Calculations on the reaction GeH3CH3(g) → GeH2CH3* + H* (dissociative adsorption) at the two atoms of one dimer (bare Si and bare Si) on otherwise Cl-terminated Si(001)-(2×1) (lateral cell area of 2.36 nm²) with transition-state theory on HSE06-D3(BJ)//r²SCAN+rVV10 with a ωB97M-V cluster correction (remark: r2SCAN+rVV10 missed its lab check on barriers) yield a log10[k(1000 °C)/s⁻¹], starting from the adsorbed state of 11.3.
With transition-state theory on rev-vdW-DF2//r²SCAN+rVV10, we obtain for the ligand transfer F* + AlCl(CH3)2 → Cl* + AlF(CH3)2, which hands Cl to a top Ga atom (originally bonded to 6 F) on GaF3(01-12) at its sixfold site (2.01 nm² cell) (remark: r2SCAN+rVV10 missed its lab check on barriers; a higher saddle may lie on the way; a lower path may exist; the products lie above the transition state) a log₁₀ k at 150 °C (k in s⁻¹, from the initial state) of 1.9, a log₁₀ k at 250 °C (k in s⁻¹, from the initial state) of 3.9 and a log₁₀ k at 350 °C (k in s⁻¹, from the initial state) of 5.3.
With transition-state theory on ωB97M-V//r²SCAN+rVV10, we obtain for the reaction C2H5* → H* + C2H4(g) (β-hydride elimination; the group's β H atom goes to the C atom that bore the alkyl) at two neighbouring atoms of a step's edge (C-C2H5 and C-H) on otherwise hydrogen-covered (0001) face of 4H-SiC with bilayer steps (lateral cell area of 2.62 nm²) (remark: not checked against measurements; a lower path may exist) a log10 of the rate constant in s⁻¹ at 1100 °C of 1.3, a log10 of the rate constant in s⁻¹ at 1350 °C of 3.4 and a log10 of the rate constant in s⁻¹ at 1600 °C of 4.9.
Calculations on the etch step *CuF + *F → CuF2(g) (the Cu is an adatom, and takes F from the terrace) on Cu(100) with 3.9×10¹⁴ F/cm² on its terrace (A = 1.01 nm² per surface cell) with transition-state theory on RPBE//r²SCAN+rVV10 (remark: not checked against measurements; a higher saddle may lie on the way; the products lie above the transition state) yield a log10 of the rate constant for crossing the barrier (in s⁻¹) at 25 °C of 11.0, a log10 of the rate constant for crossing the barrier (in s⁻¹) at 250 °C of 11.8 and a log10 of the rate constant for crossing the barrier (in s⁻¹) at 600 °C of 12.2.
Calculations on the ligand transfer F* + AlCl(CH3)2 → Cl* + AlF(CH3)2, which hands Cl to a top Al atom (originally bonded to 2 O and 2 F) on α-Al₂O₃(0001) slab with a fluorinated surface holding 10.2 F per nm² (A = 1.37 nm² per surface cell) with transition-state theory on RPBE//r²SCAN+rVV10 (remark: r2SCAN+rVV10 missed its lab check on barriers; a higher saddle may lie on the way; a lower path may exist; the products lie above the transition state; the starting site has a lower form) yield a log10 of the kinetic constant in s⁻¹ for the adsorbed molecule passing over the barrier at 150 °C of 9.6, a log10 of the kinetic constant in s⁻¹ for the adsorbed molecule passing over the barrier at 250 °C of 10.1 and a log10 of the kinetic constant in s⁻¹ for the adsorbed molecule passing over the barrier at 350 °C of 10.5.
With transition-state theory on r²SCAN+rVV10, we obtain for the etch step (*Ge)3GeH + H2O(g) + H2O(g) → (*Ge)3Ge(OH) + H2(g) + H2O(g) (H2O replacing H, with a second H2O as the proton's relay) on Ge(111), with one H on each top Ge atom (1.25 nm² cell) (remark: this method missed its lab check on barriers) a log base 10 of the per-second reaction rate constant of the adsorbed species at 25 °C of -13.4, a log base 10 of the per-second reaction rate constant of the adsorbed species at 250 °C of -3.4 and a log base 10 of the per-second reaction rate constant of the adsorbed species at 600 °C of 1.8.
With transition-state theory on HSE06-D3(BJ)//r²SCAN+rVV10, we obtain for the reaction O-SiH(NMe2)2* → O-SiH(NMeCH2)* + HNMe2 (hydrogen transfer between ligands; following O-H* + SiH(NMe2)3 → O-SiH(NMe2)2* + HNMe2; the grafted Si is bonded to one O of the surface) on hydroxylated (101) surface of α-cristobalite SiO₂, 4.9 OH nm⁻², all single silanols (lateral cell area of 1.63 nm²) (remark: not checked against measurements; a lower path may exist) a log10 of the rate constant in s⁻¹ at 100 °C of -21.1, a log10 of the rate constant in s⁻¹ at 200 °C of -14.0, a log10 of the rate constant in s⁻¹ at 300 °C of -9.4 and a log10 of the rate constant in s⁻¹ at 400 °C of -6.1.
Calculations on the reaction Cl* + H* → HCl(g) (recombinative desorption) at the two atoms of one dimer (Si-Cl and Si-H) on otherwise clean Si(001)-2×1, with one Sn atom just under the site (2.36 nm² cell) with transition-state theory on rev-vdW-DF2//r²SCAN+rVV10 (remark: r2SCAN+rVV10 missed its lab check on barriers; the products lie above the transition state; the saddle may be that of another motion) yield a log10 of the rate constant in s⁻¹ at 400 °C of -3.1, a log10 of the rate constant in s⁻¹ at 600 °C of 1.0, a log10 of the rate constant in s⁻¹ at 800 °C of 3.5 and a log10 of the rate constant in s⁻¹ at 1000 °C of 5.3.
Calculations on the reaction SiHCl(g) → SiHCl* (addition to dangling bonds; the Si atom bridges the two sites) at the two atoms of one dimer (bare Ge and bare Ge) on otherwise H-terminated Si(001)-(2×1) (lateral cell area of 2.36 nm²) with transition-state theory on ωB97M-V//r²SCAN+rVV10 (remark: r2SCAN+rVV10 missed its lab check on barriers; a barrierless path may exist) yield a log10[k(400 °C)/s⁻¹], starting from the adsorbed state of 11.4, a log10[k(600 °C)/s⁻¹], starting from the adsorbed state of 11.7, a log10[k(800 °C)/s⁻¹], starting from the adsorbed state of 11.9 and a log10[k(1000 °C)/s⁻¹], starting from the adsorbed state of 12.0.
Calculations on the reaction PH3(g) → PH2* + H* (dissociative adsorption) at the two atoms of one dimer (bare Si and bare Si) on clean Si0.75Ge0.25(001)-2×1 (2.41 nm² cell) with transition-state theory on rev-vdW-DF2//r²SCAN+rVV10 (remark: r2SCAN+rVV10 missed its lab check on barriers; one random arrangement of the alloy) yield a log10[k(800 °C)/s⁻¹], starting from the adsorbed state of 8.9 and a log10[k(1000 °C)/s⁻¹], starting from the adsorbed state of 9.5.
Calculations on the etch step Br2(g) → Br (on 1 Ga) + Br (on 1 N) (Br2 breaking its Br-Br bond) on uncovered GaN (101̄0) crystal face (0.99 nm² slab model) with transition-state theory on HSE06-D3(BJ)//r²SCAN+rVV10 (remark: not checked against measurements; a lower path may exist) yield a log base 10 of the per-second reaction rate constant of the adsorbed species at 25 °C of 10.3, a log base 10 of the per-second reaction rate constant of the adsorbed species at 250 °C of 11.2 and a log base 10 of the per-second reaction rate constant of the adsorbed species at 600 °C of 11.6.
With transition-state theory on rev-vdW-DF2//r²SCAN+rVV10, we obtain for the reaction AsH2C(CH3)3(g) → AsHC(CH3)3* + H* (dissociative adsorption; AsHC(CH3)3 goes to the In atom and H to the P atom) at two top atoms that surface each other across a trough (bare In and bare P) on clean InP(110) (1.47 nm² cell) (remark: r2SCAN+rVV10 missed its lab check on barriers) a base-10 log of the elementary-step rate constant, in s⁻¹, from the adsorbed initial state at 400 °C of 10.5, a base-10 log of the elementary-step rate constant, in s⁻¹, from the adsorbed initial state at 550 °C of 10.9 and a base-10 log of the elementary-step rate constant, in s⁻¹, from the adsorbed initial state at 700 °C of 11.2.
With transition-state theory on ωB97M-V//r²SCAN+rVV10, we obtain for the etch step (*N)2(*NH)SiF + H2O(g) + H2O(g) → (*N)2SiF(OH)···*NH2 + H2O(g) (H2O adding across the Si-N back bond (to *NH), with a second H2O as the proton's relay) on Si₃N₄(0001) (β phase) covered by NH₂ at 6.0 per nm² and NH at 6.0 per nm² (A = 1.50 nm² per surface cell) (remark: r2SCAN+rVV10 missed its lab check on barriers; a lower path may exist) a log10 of the kinetic constant in s⁻¹ for the adsorbed molecule passing over the barrier at 25 °C of -17.9, a log10 of the kinetic constant in s⁻¹ for the adsorbed molecule passing over the barrier at 250 °C of -5.3 and a log10 of the kinetic constant in s⁻¹ for the adsorbed molecule passing over the barrier at 600 °C of 1.3.
With transition-state theory on r²SCAN+rVV10, we obtain for the ligand transfer F* + AlCl(CH3)2 → Cl* + AlF(CH3)2, which hands Cl to a top Ga atom (originally bonded to 3 F and 2 O) on fluorinated β-Ga₂O₃(010), θ(F) = 11.6 nm⁻² (A = 1.37 nm² per surface cell) (remark: this method missed its lab check on barriers; a higher saddle may lie on the way; a lower path may exist; the products lie above the transition state; the surface is metastable, as it has a lower form) a log10 of the kinetic constant in s⁻¹ for the adsorbed molecule passing over the barrier at 150 °C of 8.0, a log10 of the kinetic constant in s⁻¹ for the adsorbed molecule passing over the barrier at 250 °C of 9.0 and a log10 of the kinetic constant in s⁻¹ for the adsorbed molecule passing over the barrier at 350 °C of 9.7.
With transition-state theory on rev-vdW-DF2//r²SCAN+rVV10, we obtain for the reaction SiH3(NiPr2) → SiH3* + NiPr2* (dissociative adsorption) on clean molybdenum (110) surface (lateral cell area of 1.12 nm²) (remark: r2SCAN+rVV10 missed its lab check on barriers; a lower path may exist) a log10[k(100 °C)/s⁻¹], starting from the adsorbed state of 8.1, a log10[k(200 °C)/s⁻¹], starting from the adsorbed state of 9.2, a log10[k(300 °C)/s⁻¹], starting from the adsorbed state of 9.9 and a log10[k(400 °C)/s⁻¹], starting from the adsorbed state of 10.4.
With transition-state theory on r²SCAN+rVV10, we obtain for the reaction RuCp2 → Ru(C5H5)* + C5H5* (dissociative adsorption) on clean tantalum (110) surface (lateral cell area of 1.23 nm²) (remark: this method missed its lab check on barriers; a higher saddle may lie on the way; the saddle covers only a later part of the step) a log10 of the rate constant in s⁻¹ from an intermediate at 100 °C of 7.4, a log10 of the rate constant in s⁻¹ from an intermediate at 200 °C of 8.6, a log10 of the rate constant in s⁻¹ from an intermediate at 300 °C of 9.5 and a log10 of the rate constant in s⁻¹ from an intermediate at 400 °C of 10.1.